SnBa2S4 [Ama2] was studied in PBEsol, where its bulk modulus equals 31 GPa. CoPt3Si8 [Cmmm] was studied in HSE06, where its bulk modulus equals 178 GPa. Co3Nb2O8 [P-1] was studied in PBEsol, where its ΔHf equals -1.77 eV per atom. Within PBEsol, RhRbO2 [R-3m] is found to have an isotropic shear modulus μ (Hill approximation) of 73.32 GPa, a Hill Young's modulus EH of 184.8 GPa, a single-crystal elastic constant C11 of 277.8 GPa, a single-crystal elastic constant C12 of 77.11 GPa and a single-crystal elastic constant C13 of 69.45 GPa. CuCd2Ti6 [Fmmm] (+1.5% strain applied along the [010] axis) was studied in LDA, where its DOS within ~0.2 eV of EF equals 0.855 states/eV per atom. In4Ag2Y [P4/mmm] was studied in r2SCAN, where its DOS within ~0.2 eV of EF equals 0.399 states/eV per atom. Within PBEsol, CaMgTe2 [P4/mmm] (remark: doubtful) is found to have a lowest zone-center optical phonon frequency (negative if imaginary) of 45.57 cm^-1. Within SevenNet-l3i5+D3(BJ) (machine-learned potential), Na3LiO2 [P-4m2] is found to have a ΔHf of -1.42 eV per atom. Within LAK, FeSi [Pm-3m] (+1% biaxial strain in the (111) plane) is found to have a DOS within ~0.2 eV of EF of 0.142 states/eV per atom, an E_strained − E_unstrained of 2.381 meV/atom and an average in-plane stress (σxx + σyy)/2 (tensile > 0) of 3.919 GPa. Bi2Cd2NaK [P4mm] (lattice parameters set to KNaMg2Bi2 values) was studied in HSE06, where its lowest zone-center optical phonon frequency (negative if imaginary) equals 28.26 cm^-1. Within HSE06, InZrSc [I4mm] (remark: without LO-TO splitting) is found to have an ω_max(Γ) of 241 cm^-1. CuF3 [P6_322] (ε_biax = -3% in the (10-10) plane) was studied in r2SCAN, where its lowest zone-center optical phonon frequency (negative if imaginary) equals 166.0 cm^-1. Within PET-MAD-S 1.6 (machine-learned potential), In2Ga3P3Bi2 [R3m] is found to have an atomic volume of 26.7 Å^3/atom. PdPt [Pmmn] was studied in vdW-DF-cx, where its atomic volume equals 14.8 Å^3/atom. Within vdW-DF, BiFePbSrO6 [F-43m] (lattice parameters set to SrPbFeNbO6 values) is found to have a DOS within ~0.2 eV of EF of 0.185 states/eV per atom, a spin polarisation in the vicinity of the Fermi level of 2.69 % and a max. atomic spin moment ms of 3.548 μ_B. LaInSiSn [Pmmm] (lattice parameters set to LaInGaSn values) was studied in HISS+SOC (remark: doubtful), where its mean Fermi velocity ⟨vF⟩ equals 8.019 10⁵ m/s. TaHfCo4Si4 [Cmmm] was studied in r²SCAN+rVV10, where its ΔHf equals -0.58 eV per atom. Within GFN1-xTB (tight binding), Al4PAs2Sb [Pmm2] is found to have an atomic volume of 22.3 Å^3/atom. Within SevenNet-l3i5 (machine-learned potential), Pt2NiSi6 [P-3m1] is found to have a single-crystal elastic constant C44 of 10.11 GPa, a VRH Poisson's ratio of 0.448, a longitudinal sound velocity vl (polycrystalline) of 4.604 km s⁻¹, a vt (polycrystal) of 1.415 km s⁻¹ and an elastic Debye temperature θD of 193.7 K. InCuAgSc [F-43m] was studied in PBEsol, where its DOS within ~0.2 eV of EF equals 0.381 states/eV per atom and its mean Fermi velocity ⟨vF⟩ equals 5.987 10⁵ m/s. RbCsAsBr5 [Imm2] was studied in PBEsol, where its harmonic mean of the directional hole effective masses equals 1.902 m_0, its isotropic shear modulus μ (Hill approximation) equals 5.91 GPa, its Hill Young's modulus EH equals 14.93 GPa, its maximum zone-centre vibrational frequency of the computational cell equals 270.4 cm^-1, its excess enthalpy over a mechanical mixture of I4mm Cs2AsBr5 and I4mm Rb2AsBr5 equals 1.838 meV/atom and its VRH Poisson's ratio equals 0.264. Sn2LiNaI6 [R3] was studied in LDA (remark: doubtful: it includes the strain energy of another functional's geometry), where its ΔHf equals -1.09 eV per atom. BiZrSe [C2/m] was studied in PBEsol, where its maximum zone-centre vibrational frequency of the computational cell equals 222.6 cm^-1. Within r2SCAN, PbNi5 [Cmmm] (lattice parameters set to Ni5Ge values) is found to have a ⟨dNN⟩ of 2.397 Å and a mean Pb-site bond distance (CN = 12) of 2.531 Å.